Computed values

PbGe7 (space group P-4m2) by GGA-PBEsol => lowest zone-center optical phonon frequency (negative if imaginary) 34.12 cm^-1
AuSr2P (space group Fm-3m) by GGA-PBEsol => lowest zone-center optical phonon frequency (negative if imaginary) 74.07 cm^-1, refractive index difference n_e − n_o 0.000
W2Ta (space group Cmcm) by PET-OMAD-S (machine-learned potential) => lowest zone-center optical phonon frequency (negative if imaginary) 110.6 cm^-1
Ga3AlAsSb3 (space group Pmm2), +1.2% biaxial strain in the (100) plane by SevenNet-0 (machine-learned potential) => lowest zone-center optical phonon frequency (negative if imaginary) 50.57 cm^-1